Calculations on tetragonal NiMnO₂ (I4₁/amd) with AM05 yield a calculated E_gap of 0.00 eV. With AM05, we obtain for tetragonal Al₄ZnPd (I422) a calculated E_gap of 0.00 eV. Calculations on AlSc2Ga3N6 (P3m1) (+2% uniaxial strain along [0001]) with HSEsol yield a calculated E_gap of 2.46 eV. With GLLB-SC, we obtain for trigonal Cd₃BeS₂Se₂ (P3m1) a calculated E_gap of 2.01 eV. Calculations on CuBiNF (R3m) (on the lattice of CuBiNH) with WC yield a calculated E_gap of 0.00 eV. With PBE, we obtain for orthorhombic Sn₂Au₅Pd (Pmm2) a calculated E_gap of 0.00 eV. With PBEsol, we obtain for tetragonal Co₆MoTa (P4/mmm) (at 10 GPa) a calculated E_gap of 0.00 eV. Calculations on calcite-type aluminum orthoborate with HSE06@PBE yield a calculated E_gap of 7.91 eV. With rev-vdW-DF2, we obtain for trigonal Ga₃B₃N₅As (P3m1) (at 0.5 GPa) a calculated E_gap of 0.00 eV. With HSE06@PBE, we obtain for Ca3BiPO8 (R3m) a calculated E_gap of 3.09 eV. Calculations on a two-dimensional crystal of WTeO with HSE06 yield a calculated E_gap of 0.91 eV. With r2SCAN, we obtain for HfGeO4 (P-4m2) (at 16 GPa) a calculated E_gap of 1.80 eV.